bare InAs(111)B surface in its (2×2) phase, reaction Zn(C2H5)2(g) → ZnC2H5* + C2H5* (dissociative adsorption) at two atoms of one trimer (bare As and bare As), 1.92 nm² slab cell; r²SCAN+rVV10; ΔZPE‡ (transition state minus adsorbed state): -0.02 eV; zero-point vibrational contribution to the energy of the activated complex, relative to the separated reactants: -0.01 eV; zero-point correction to E_ads before reaction: 0.02 eV; ZPE correction to the reaction energy, separated reactants → product: 0.06 eV
Si(100)-(2×1), with one H on each dimer atom, etch step (*O)(*Si)(*SiH)SiH + HCl(g) → (*O)(*SiH)SiHCl + *SiH (HCl breaking the Si-Si back bond; O inserted in one of its back bonds), 1.18 nm² cell; r²SCAN+rVV10; ΔZPE‡ (relative to the adsorbed state): -0.03 eV; ΔZPE for reactant adsorption: 0.05 eV